Calculated properties

compound  space group  case  functional  result
(110) HfZrBi surface  I4mm, no. 107  7.9 Å thick film  GGA-PBEsol  density of electronic states g(E) within roughly 0.2 eV on either side of the Fermi level 1.194 states/eV per atom
Cd5Zn2S7  P1  Al substituting for Cd (site 5 of 5), 1 in 10  r²SCAN  lattice parameter along the a axis 4.044 Å; b lattice parameter 6.974 Å; length of lattice vector c 12.26 Å; doped-site bond distance d_avg, averaged over the 4 nearest neighbours 2.296 Å; relative change in volume per atom -0.354 %
(100) Cd₂OSe surface  Cmc2₁, no. 36  5.6 Å thick film  GGA-PBEsol  surface energy γ 0.60 J m⁻²
VCr2Mn  I4/mmm  (100) surface, 4.0 Å film  GGA-PBEsol  average distance from each atom to its closest neighbor 2.243 Å; slab thickness d between the centres of the outermost atoms 2.090 Å; minimum interatomic distance 2.211 Å